Computed values

* monoclinic LaGdH2I4 [C2/m]: r²SCAN+D3(BJ) formation energy -1.64 eV per atom